DFT results

| compound | symmetry | case | theory | remark | result |
|---|---|---|---|---|---|
| rhombohedral CaPb2MgO6 | R-3, no. 148 | neutral vacant O site (Va_O), O-rich | DFT-r2SCAN | - | defect formation energy 2.33 eV |
| orthorhombic ScAg3Hg2 | Amm2, no. 38 | - | DFT-r2SCAN | - | mean atomic volume 19.2 Å³ per atom |
| tetragonal NdUO4 | I41/amd, no. 141 | - | DFT-HSE06 | 4f levels left out | theoretical direct gap Eg^dir 2.71 eV |
| orthorhombic YbMgSi | Pnma, no. 62 | - | DFT-r2SCAN | - | mean atomic volume 21.8 Å³ per atom |
| Ba3Ge4Se | Pnma | - | DFT-r2SCAN | - | crystal density 5.02 g/cm³; decomposition energy (negative if stable) 4 meV per atom; cohesive energy Ec 4.09 eV/atom |
| tetragonal BaSc4Ru4 | I4/mmm, no. 139 | - | DFT-r2SCAN | - | B0 100 GPa |
| Ir3Pt19Cu2Si12 | P-42m | - | DFT-r2SCAN | - | crystal density 14.46 g/cm³; decomposition energy (negative if stable) 16 meV per atom; cohesive energy Ec 6.08 eV/atom; DOS(EF) 0.27 per eV per atom |
| orthorhombic Zn2PCl(110) surface | Pna21, no. 33 | - | DFT-r2SCAN | - | E_surf 0.43 J/m^2 |
| LiB3N | P-3m1 | - | DFT-r2SCAN | - | formation enthalpy -0.44 eV/atom |
| rhombohedral Sc5Tl2B8 | R-3m, no. 166 | - | r2SCAN+rVV10 | - | mean atomic volume 12.6 Å³ per atom |
| orthorhombic YSc4O6 | Cmcm, no. 63 | - | DFT-r2SCAN | - | G 99 GPa; modulus of elasticity 251 GPa |
| La9Pt26B10 | I4/mmm | (105) surface | DFT-r2SCAN | - | E_surf 1.53 J/m^2 |
| monoclinic Pd7Al13 | Pm, no. 6 | He interstitial (He_i) | DFT-r2SCAN | - | change in total magnetic moment of the cell on adding one He atom 0.00 μB |
| Fe2P2O7 | P-1 | - | r2SCAN+U | - | largest site-resolved magnetic moment 3.42 μB; volume magnetization μ0M 0.00 T; lowest energy among non-FM spin configurations, referenced to FM -3 meV per magnetic atom |
| Mg13Ti3O14 | Pm-3m | - | DD-RSH-CAM | - | theoretical bandgap energy 2.34 eV |
| rhombohedral MgNiO3 | R-3, no. 148 | - | DFT-HSE06 | - | theoretical direct gap Eg^dir 3.20 eV |